compound & space group & case & theory & remark & result \\
\hline
Si$_{3}$N$_{4}$ & P6$_{3}$/m & β-Si$_{3}$N$_{4}$ type, (0001) biaxial tension with equal in-plane strains, zero stress along the plane normal & r2SCAN & - & lowest phonon frequency (over a small supercell's wavevectors without the translations, negative if imaginary, at 12% biaxial strain) 5.69 THz \\
C–H bond cleavage in adsorbed cyclopentadienyl to give cyclo[CCHCHCHCH]* + H* on Al/Ni-terminated NiAl(110) & - & - & rev-vdW-DF2 & not checked against measurements & reaction energy (each species adsorbed separately) 0.32 eV \\
Mg in place of one W atom 1.5 Å below the W(100) surface & - & - & BEEF-vdW on rescaled rev-vdW-DF2 geometries & the same calculation in rev-vdW-DF2 missed its lab check on pure metals & substitution energy (Mg taken from solid Mg, W returned to solid W) 1.49 eV; segregation energy (from the like site 4.6 Å deep, negative if this site is favored) -0.20 eV \\
amorphous mixed oxide of indium, gallium and zinc in the atomic proportions 5:1:3 & - & O atom (bonded to 1 In, 1 Ga and 1 Zn; 3.04 Å from the defect) at interstitial H (charge +1; as a hydroxyl; nearest metals In at 2.5 Å, In at 2.6 Å, In at 2.7 Å, In at 2.7 Å and In at 3.0 Å) & r2SCAN & not checked against measurements; a learned potential made the glass; without the cell's charged background, about 0.2 eV higher per unit of positive charge; with the core hole its sign may differ & initial-state O 1s binding-energy shift (relative to its element's mean in the defect-free film) 0.41 eV; initial-state O 1s binding-energy shift (relative to the same atom without the defect) 0.07 eV \\
adsorbate-free Si(001)-(2×1) & - & neutral P atom on Si's site, surface cell area 2.36 nm² & HSE06-D3(BJ)//r2SCAN+rVV10 & r2SCAN+rVV10 missed its lab check; its electronic state is in doubt & segregation energy from the ninth atomic layer to the top atomic layer (negative if favourable) -1.13 eV; segregation energy from the ninth atomic layer to the second atomic layer (negative if favourable) -0.39 eV; segregation energy from the ninth atomic layer to the third atomic layer (between the dimer rows) (negative if favourable) 0.01 eV; segregation energy from the ninth atomic layer to the third atomic layer (under a dimer row) (negative if favourable) -0.52 eV; segregation energy from the ninth atomic layer to the fourth atomic layer (between the dimer rows) (negative if favourable) -0.05 eV; segregation energy from the ninth atomic layer to the fourth atomic layer (under a dimer row) (negative if favourable) -0.56 eV \\
diamond (C) & - & F interstitial defect (F$_{i}$) & DD-RSH-CAM & a lower state may be missing; this method missed its lab check & transition level above valence band (+1/0) 3.65 eV; transition level below conduction band (+1/0) 1.91 eV \\
monocation [In(SO$_{3}$)(H$_{2}$O)$_{5}$]⁺ in water solution & - & pentagonal bipyramidal, singlet, ligand bound by 2 O; ligand, in any protonation state: sulfite & B3LYP-D4/C-PCM with no outer waters & - & O-H bond length of the most positive H 0.973 Å; zero-point energy 355.1 kJ/mol; coordination number of In 7 \\
gaseous OsMe2⁻ & - & quartet, anion of: dimethylosmium & r2SCAN-D4//ωB97X-D3(BJ) & - & electronic energy of the doublet relative to the quartet 0.03 eV \\
isolated neutral P–Sc diatomic system & - & energy: CM frame, scattering: classical, potential: repulsive part, state: lowest found & scalar-relativistic r2SCAN & not checked against measurements & momentum-transfer cross section (at 100 eV) 3.25 Å²; momentum-transfer cross section (at 300 eV) 1.90 Å²; momentum-transfer cross section (at 1000 eV) 0.839 Å²; momentum-transfer cross section (at 3000 eV) 0.369 Å² \\
polar Pca2₁ phase of Hf$_{0.5}$Zr$_{0.5}$O$_{2}$ with 12.5 cat.% C & - & stress-free, Hf$_{14}$Zr$_{14}$C$_{4}$O$_{64}$ SQS supercell, one configuration & PBEsol & not checked against measurements & lattice constant a 5.261 Å; lattice constant b 5.030 Å; lattice constant c 5.077 Å \\
amorphous Ga-Zn oxide (Ga:Zn = 5:1) & - & Ga atom (bonded to 4 O at 1.81 to 1.84 Å), defect-free, quenched sample 1 & r2SCAN & such values missed their lab check; a learned potential made the glass & quadrupole coupling C_Q of ⁷¹Ga -7.9 MHz; field-gradient asymmetry η 0.87 \\
one Na atom on free-standing pristine monolayer h-BN & - & - & HSE06+rVV10 on r2SCAN+rVV10 geometries & not checked against measurements & barrier to pass through the sheet from where it lands 9.73 eV \\
amorphous In-Ga-Zn oxide (In:Ga:Zn = 1:2:1) & - & Ga atom (bonded to 4 O; 3.66 Å from the defect) at interstitial H (charge -1; as a hydroxyl; nearest metals Zn at 2.5 Å, Zn at 2.5 Å, Zn at 2.5 Å, Ga at 3.2 Å and Ga at 3.2 Å) & LAK on r2SCAN geometries & such values missed their lab check; a learned potential made the glass; metals trap two of the electrons, and in HSE06 such forms are almost never as stable as charge +1; includes a lasting rearrangement of the glass & quadrupole coupling C_Q of ⁷¹Ga 13.3 MHz \\
Ge(100)-(2×1) surface bearing one OH and one H per Ge–Ge dimer (all OH on the same side of the row) plus adsorbed atomic nitrogen & - & surface concentration 0.78E14 cm-2 & rev-vdW-DF2//r2SCAN+rVV10 & not checked against measurements; the gap nearly closes, so it's sensitive to the cell and method; at best metastable, as a reacted form is lower in r2SCAN+rVV10; a bond of the surface opens & adsorption energy (negative if bound) -3.80 eV; adsorption energy (against half a free N2 molecule) 1.36 eV \\
CaIn & Pm-3m & DFT-r2SCAN optimised crystal structure & r2SCAN + Boltzmann transport with a constant mean free path & not checked against measurements; the lattice has imaginary phonons at 295 K in one or more functionals & transverse orbital magnetoresistance Δρ/ρ (averaged over three axes, with field times mean free path at 100 T nm) 1.3 %; transverse orbital magnetoresistance Δρ/ρ (averaged over three axes, with field times mean free path at 1000 T nm) 26 %; longitudinal orbital magnetoresistance Δρ/ρ (averaged over three axes, with field times mean free path at 100 T nm) 0.11 %; longitudinal orbital magnetoresistance Δρ/ρ (averaged over three axes, with field times mean free path at 1000 T nm) 1.8 % \\
NH$_{2}$/NH$_{3}$-terminated GaN(0001) (3:1, one ligand on every top Ga) after NH$_{2}$-to-F exchange at 5.7 sites/nm² & - & reaction NH2(surface) + 1/2 F2(g) → F(surface) + 1/2 N2(g) + H2(g), surface unit cell of 1.05 nm² & rev-vdW-DF2//r2SCAN+rVV10 & not checked against measurements; the polar slab has an unscreened field & mean reaction energy (from zero up to this coverage) -2.84 eV \\